{"formula": "La2AlRuO6", "sg": "P4/mmm", "xc": "DFT (LDA)", "energy of formation [eV per atom]": -3.1}
{"formula": "InB2N3", "sg": "Cmc2_1", "xc": "DFT-PBEsol", "energy of formation [eV per atom]": -0.4}
{"formula": "HfTaVN3", "sg": "P3m1", "xc": "DFT-PBE", "energy of formation [eV per atom]": -1.2}
{"formula": "TiSi7C8", "sg": "P3m1", "xc": "PET-MAD-S 1.6 (machine-learned potential)", "energy of formation [eV per atom]": -0.3}
{"formula": "potassium bismuth sulfide (K2Bi4S7)", "sg": "C2/c", "xc": "DFT-r2SCAN", "energy of formation [eV per atom]": -0.7}
{"formula": "lithium tantalum niobium sulfide (Li2TaNbS6)", "sg": "R3", "xc": "SevenNet-l3i5 (machine-learned potential)", "energy of formation [eV per atom]": -0.9}
{"formula": "lutetium indium gallium oxide (LuIn2GaO6)", "sg": "R3", "xc": "vdW-DF", "energy of formation [eV per atom]": -2.2}
{"formula": "ZnGeN2", "sg": "P3m1", "xc": "revPBE", "energy of formation [eV per atom]": 0.1}